Computed values

Task: estimate the GGA-PBEsol result for Fe5Co3PtNi [Amm2] (+2% biaxial strain in the (001) plane, other dimensions held).
Answer: net magnetic moment μ 1.9 μ_B/atom

Q: What does r²SCAN give for TlMnBO3 [P63/mmc, no. 194]?
A: The net magnetic moment μ is 0.0 μ_B/atom.

Task: estimate the GGA-PBE result for MnZnO2 [P3m1, no. 156] (biaxial ε_∥ = +1.5%, (0001) plane).
Answer: net magnetic moment μ 1.2 μ_B/atom

Task: estimate the GGA-PBEsol result for B2 CoHf (remark: not the ground state; doubtful).
Answer: net magnetic moment μ 0.3 μ_B/atom